Simulation summary

Within r²SCAN, Rh3La6Te in P21/m is found to have a minimum La–Rh interatomic distance of 2.75 Å and a minimum La–Te interatomic distance of 3.37 Å.

CsK2Fe3(P2O7)2Cl in P-1 was studied in r²SCAN+U, where its minimum P–O interatomic distance equals 1.49 Å, its minimum Fe–O interatomic distance equals 2.00 Å, its minimum Fe–Cl interatomic distance equals 2.67 Å, its minimum K–O interatomic distance equals 2.70 Å and its minimum Cs–O interatomic distance equals 3.18 Å.

Eu2O2Br in C2/m was studied in r²SCAN, where its minimum Eu–O interatomic distance equals 2.25 Å and its minimum Eu–Br interatomic distance equals 3.28 Å.

Within r²SCAN, CoNi7Pt4 in P-1 is found to have a minimum Co–Ni interatomic distance of 2.51 Å, a Ni–Ni nearest-neighbor distance of 2.51 Å and a minimum Ni–Pt interatomic distance of 2.52 Å.